Simulation summary

crystal, space group, theory, remark, enthalpy of mixing ΔH_mix from the Cmcm end members BaTe2O6 and SrTe2O6 [meV/atom]
ordered Ba0.5Sr0.5Te2O6, Amm2, PBEsol+D3, doubtful: it includes the strain energy of another functional's geometry, 1.672